Computed values

| Crystal | System | Theory | Remark | Harmonic wavenumber (intensity-weighted mean) [cm-1] | Harmonic wavenumber with D in place of H [cm-1] |
|---|---|---|---|---|---|
| α-cristobalite SiO2(101) slab bearing 4.9 single silanols (≡Si-OH) per square nanometer of surface | band of the bend of CH bonded to two C and Hf (mixed with the C-C stretch of CH bonded to two C and Hf; the 2nd highest in wavenumber of 4 such; 6 modes per cell) at the reacting site after the step O-H* + Hf(MeCp)2Me(OMe) → O-Hf(MeCp)2Me* + MeOH, 1.6 nm² surface cell | r2SCAN+rVV10 | such values missed their lab check in r2SCAN+rVV10; the product may have lower forms | 1069 | 800 |